{"compound": "MnSe5Ta", "space_group": "P2_1/m", "system": "uniaxial strain ε = +1.5% along [010]", "method": "HSE12s", "remark": "not the ground state", "magnetic moment per atom [μ_B/atom]": 0.55}
{"compound": "CCoHo", "space_group": "P4_2/mmc", "method": "rMS-RPBEl", "magnetic moment per atom [μ_B/atom]": 1.54}
{"compound": "Co7Ge4Ni", "space_group": "C2/m", "method": "optPBE-vdW", "magnetic moment per atom [μ_B/atom]": 0.22}
{"compound": "Al3Fe2RhTa3", "space_group": "P-62m", "system": "at the lattice parameters of Hf3RhFe2Al3", "method": "LDA+SOC", "magnetic moment per atom [μ_B/atom]": 0.03}
{"compound": "CoLiSnTi", "space_group": "F-43m", "system": "at the lattice parameters of LiTiRhSn", "method": "DFT (PBEsol)", "magnetic moment per atom [μ_B/atom]": 0.00}
{"compound": "F6NiRu", "space_group": "P312", "method": "r²SCAN-L", "magnetic moment per atom [μ_B/atom]": 0.50}
{"compound": "Nb2FeNi9", "space_group": "P4/mmm", "system": "on the lattice of Zr2FeNi9", "method": "SOGGA", "magnetic moment per atom [μ_B/atom]": 0.35}
{"compound": "hcp Co", "space_group": "P63/mmc", "method": "DFT (PBEsol)", "magnetic moment per atom [μ_B/atom]": 1.58, "measured": "saturation moment per atom = 1.72 μB (extrapolated to 0 K)"}
{"compound": "CaF6InV", "space_group": "P312", "system": "uniaxial strain ε = +2% along [0001]", "method": "DFT (PBEsol)", "magnetic moment per atom [μ_B/atom]": 0.22}
{"compound": "CdCoSe2", "space_group": "P-4m2", "method": "optB88-vdW", "remark": "not the ground state", "magnetic moment per atom [μ_B/atom]": 0.73}
{"compound": "Gd3RuO7", "space_group": "Cmcm", "system": "-2.25% biaxial strain in the (010) plane", "method": "DFT (PBEsol)", "magnetic moment per atom [μ_B/atom]": 2.18}
{"compound": "CoFe2Se4", "space_group": "C2/m", "method": "vdW-DF2", "magnetic moment per atom [μ_B/atom]": 0.54}